Simulation summary

formula  symmetry  case  method  remark  result
Ge3Si3N8  Pm, monoclinic  -0.5% uniaxial strain along [001]  GGA-PBEsol  -  volume 12 Å³/atom
Mg2InGa3O8  R-3m, rhombohedral  -  DFT-LDA  -  computed band gap 2.6 eV
RbLaMn4As4  C2/m  +4.5% shear strain between [010] and [001]  GGA-PBE  -  net moment 0.0 μB/atom
Ag2MnSnS4  I-42m, tetragonal  -2% biaxial strain in the (001) plane  GGA-PBEsol  -  largest spin moment on one atom 4.061 μB; energy relative to the unstrained cell 2.930 meV/atom; mean in-plane stress, positive in tension -1.010 GPa
Zn5S2Se3  I-4m2  -  PET-OMAD-S (machine-learned potential)  -  volume 21 Å³/atom
TaCrCo2B2  P-62m, hexagonal  -  GGA-PBE  -  volume 10 Å³/atom
Si2GeO6  C222, orthorhombic  -2% biaxial strain in the (100) plane  DFT-LDA  -  computed band gap 4.7 eV
SnSiC2  P3m1  +2.4% biaxial strain in the (0001) plane, other dimensions held  GGA-PBE  -  hole mass (harmonic mean over directions) 0.417 m_e; energy relative to the unstrained cell 17.13 meV/atom; mean in-plane stress, positive in tension 8.506 GPa
AlB2-type HfB2  P6/mmm  at 12 GPa  MS2  -  density of states within about 0.2 eV of the Fermi level 0.093 states/eV per atom
LiBF4  Cmcm, orthorhombic  -  PBEsol+U  doubtful: it relaxed to a cell whose proportions differ from the given one's by over 8%  hole mass (harmonic mean over directions) 4.508 m_e
antifluorite K2Te  -  +1.8% shear strain between [001] and [110]  GGA-PBE  -  lowest optical phonon at the zone centre (negative if imaginary) 96.98 cm⁻¹; mean electronic relative permittivity 3.478; long-wavelength refractive index (mean over directions) 1.865
CaGa2Se4  I-4, tetragonal  -  PET-OMAD-S (machine-learned potential)  -  shear modulus (Hill average) 13.73 GPa; Young's modulus (Hill average) 35.19 GPa; elastic constant C11 66.87 GPa; elastic constant C12 18.79 GPa; elastic constant C13 20.05 GPa; elastic constant C33 23.55 GPa
L12 FeNi3  Pm-3m  +1.5% uniaxial strain along [111], other dimensions held  EAM (force field)  -  energy relative to the unstrained cell 4.059 meV/atom; uniaxial stress, positive in tension 7.933 GPa
ZrSi4C5  R3m  -  PET-OMAD-S+D3(BJ) (machine-learned potential)  -  volume 11 Å³/atom
NaCl-type InAs  -  -  DFT-LDA  -  density of states within about 0.2 eV of the Fermi level 0.613 states/eV per atom; mean Fermi velocity 8.284 10⁵ m/s
Hf4CN2  Cmme, orthorhombic  -  GGA-PBEsol  -  computed band gap 0.0 eV
MgMn2O4  Fddd, orthorhombic  -  MACE-MPA-0 (machine-learned potential)  doubtful  shear modulus (Hill average) 52.47 GPa; Young's modulus (Hill average) 139.2 GPa; Poisson's ratio (Hill average) 0.326; longitudinal speed of sound in a polycrystal 7.083 km/s; transverse speed of sound in a polycrystal 3.597 km/s; elastic Debye temperature 530.3 K
PtPd3Ge2Si2  Pm  +4.5% shear strain between [010] and [001]  optB88-vdW  -  density of states within about 0.2 eV of the Fermi level 0.272 states/eV per atom; energy relative to the unstrained cell 6.514 meV/atom; shear stress 2.844 GPa
Pb7SeTe6  C2/m, monoclinic  -0.8% biaxial strain in the (001) plane  GGA-PBEsol  -  longest distance from Pb to its first shell of neighbours 3.228 Å; strain normal to the (001) plane 0.705 %
AlNbO4  Pbcn  -  SevenNet-0 (machine-learned potential)  -  energy of formation -2.8 eV/atom
ZrTiSi4  F222, orthorhombic  +2.25% shear strain between [010] and [100]  GGA-PBE  -  mean distance to the nearest neighbour 2.606 Å; shortest distance from Zr to its first shell of neighbours 2.650 Å; longest distance from Zr to its first shell of neighbours 2.891 Å
MnAg  Pm-3m  on the lattice of CdAg  GGA-PBE  -  density of states within about 0.2 eV of the Fermi level 0.593 states/eV per atom; mean Fermi velocity 6.656 10⁵ m/s; spin polarisation near the Fermi level -41.79 %; largest spin moment on one atom 4.270 μB
WMo2N3  P-3m1, trigonal  -  GGA-PBEsol  -  lattice constant a 2.833 Å; lattice constant c 17.03 Å; density 11.72 g/cm³; mean distance to the nearest neighbour 2.160 Å; shortest distance from Mo to its first shell of neighbours 2.154 Å; longest distance from Mo to its first shell of neighbours 2.180 Å
Al3NPAs  P3m1, trigonal  on the lattice of Ga3NPAs  HSEsol  -  computed band gap 0.0 eV